Calculated properties

[HSE06] ScPSe2S2 (P-1): calculated bandgap in the monolayer limit = 2.36 eV